Computed values

## B20 RuSi, F on the Si site
r2SCAN with HSE06 band edges results
remark: this method missed its lab check
highest stable defect charge state: 1 e
lowest value of q among the stable charge states: -1 e

## diamond (C), substitutional Ti
r2SCAN with HSE06 band edges results
remark: this method missed its lab check
highest stable defect charge state: 1 e
lowest value of q among the stable charge states: -1 e